Crystal; Symmetry; Case; Functional; Remark; Result
beta-trisilicon tetranitride; -; Ti–H complex (Ti_{Si}–H_{i}), charge 0, spin 1/2, about Cs symmetry, nucleus: H with 1 N at 1.03 Å and 1 Ti at 2.32 Å, part of the defect, 2.32 Å from the atom with the most spin; DD-PBE0 on HSE06 geometries; -; "isotropic ¹H hyperfine coupling a 4.61 MHz; axial ¹H hyperfine coupling b (A∥ = a + 2b) 5.98 MHz; net spin on the atom (in its Voronoi cell) 0.015 electrons"
monoclinic hafnium dioxide; -; Sn–H complex (Sn_{Hf}–H_{i}), charge 0, spin 1/2, about C1 symmetry, nucleus: H with 1 O at 0.97 Å and 1 Hf at 2.38 Å, part of the defect, 2.67 Å from the atom with the most spin; DD-PBE0 on HSE06 geometries; this charge is never the stable one; "isotropic ¹H hyperfine coupling a -3.28 MHz; axial ¹H hyperfine coupling b (A∥ = a + 2b) 3.63 MHz; net spin on the atom (in its Voronoi cell) 0.004 electrons"
Si2N2O; Cmc21; vacancy of O next to interstitial H, charge -2, spin 1/2, about C1 symmetry, nucleus: H with 1 Si at 1.56 Å, part of the defect, 1.56 Å from the atom with the most spin; HSE06; -; "isotropic ¹H hyperfine coupling a -20.2 MHz; axial ¹H hyperfine coupling b (A∥ = a + 2b) -3.58 MHz; net spin on the atom (in its Voronoi cell) 0.042 electrons; net s spin on the atom (in its PAW sphere) -0.005 electrons; net p spin on the atom (in its PAW sphere) 0.001 electrons"
diamond cubic elemental silicon; Fd-3m; Pt–H complex (Pt_{Si}–H_{i}), charge 0, spin 1/2, about Cs symmetry, nucleus: H with 1 Pt at 1.62 Å, part of the defect, 1.62 Å from the atom with the most spin; r2SCAN on HSE06 geometries; -; "isotropic ¹H hyperfine coupling a -10.2 MHz; axial ¹H hyperfine coupling b (A∥ = a + 2b) -1.81 MHz; net spin on the atom (in its Voronoi cell) 0.012 electrons"
4H-SiC; P63mc; Al on Si's site next to interstitial H, 4H polytype, charge -1, spin 1/2, on the quasi-cubic site of Si, about Cs symmetry, nucleus: H with 3 Si at 1.94 to 2.02 Å and 3 C at 2.06 to 2.12 Å, part of the defect and with the most spin; DD-PBE0 on HSE06 geometries; this charge is never the stable one; "isotropic ¹H hyperfine coupling a 994 MHz; axial ¹H hyperfine coupling b (A∥ = a + 2b) 0.82 MHz; net spin on the atom (in its Voronoi cell) 0.462 electrons"
α-quartz silicon(IV) oxide; -; Al–H complex (Al_{Si}–H_{i}), charge -1, spin 1/2, about C1 symmetry, nucleus: H with 6 O at 2.24 to 2.48 Å, 1 Al at 2.44 Å and 1 Si at 2.53 Å, part of the defect and with the most spin; HSE06; this charge is never the stable one; "isotropic ¹H hyperfine coupling a 1432 MHz; axial ¹H hyperfine coupling b (A∥ = a + 2b) 2.22 MHz; net spin on the atom (in its Voronoi cell) 0.829 electrons; net s spin on the atom (in its PAW sphere) 0.382 electrons; net p spin on the atom (in its PAW sphere) 0.001 electrons"
zinc-blende Si0.5Ge0.5; -; vacancy–H complex (V_{Si}–H_{i}), an ordered alloy, charge -2, spin 1/2, about Cs symmetry, nucleus: H with 1 Ge at 1.54 Å, part of the defect, 2.69 Å from the atom with the most spin; PBEsol on HSE06 geometries; -; "isotropic ¹H hyperfine coupling a -0.78 MHz; axial ¹H hyperfine coupling b (A∥ = a + 2b) -1.23 MHz; net spin on the atom (in its Voronoi cell) 0.022 electrons"
corundum (aluminium oxide); -; F–H complex (F_{O}–H_{i}), charge +1, spin 1/2, about C1 symmetry, nucleus: H with 2 Al at 1.93 to 2.02 Å, 5 O at 1.99 to 2.06 Å and 1 F at 2.01 Å, part of the defect and with the most spin; PBEsol on HSE06 geometries; this charge is never the stable one; "isotropic ¹H hyperfine coupling a 1257 MHz; axial ¹H hyperfine coupling b (A∥ = a + 2b) 7.99 MHz; net spin on the atom (in its Voronoi cell) 0.611 electrons"